Within GGA-PBEsol, Ga2AlLi3O6 in C2/m is found to have a conduction-band effective mass of 0.45 m_e.

Within PBE+D3, a two-dimensional crystal of 1T-SnS2 (number of layers: 5) is found to have a conduction-band effective mass of 0.37 m_e.

Ga2Se2S in P1 was studied in PBE+D4, where its conduction-band effective mass equals 0.16 m_e.

KLaTi2O6 in I-42m was studied in GGA-PBEsol (remark: doubtful), where its conduction-band effective mass equals 1.02 m_e.

Within PBE+D3(BJ), Hf3S4Se2 in Cm (remark: doubtful) is found to have a conduction-band effective mass of 0.51 m_e.

Within rev-vdW-DF2, PbGe3STe2Se in Pm is found to have a conduction-band effective mass of 0.27 m_e.

Within LDA, Mg2PbS3O12 in P63/m is found to have a conduction-band effective mass of 1.64 m_e.

ordered AlP0.6As0.4 in R3m was studied in GGA-PBE, where its conduction-band effective mass equals 0.32 m_e.

Within LDA, Rb3Ge3BrCl2I6 in Cm is found to have a conduction-band effective mass of 0.08 m_e.

A two-dimensional crystal of PbF4 in I4/mmm (number of layers: 3) was studied in PBE+D3, where its conduction-band effective mass equals 0.80 m_e.

ordered Sn0.0625Ge0.0625Si0.875 in Cm was studied in GFN1-xTB (tight binding) (remark: doubtful: the gap is so narrow that the bands may be inverted), where its conduction-band effective mass equals 0.38 m_e.

Within RPBE, a two-dimensional crystal of MoSeTe in P-3m1 (number of layers: 3) is found to have a conduction-band effective mass of 0.58 m_e.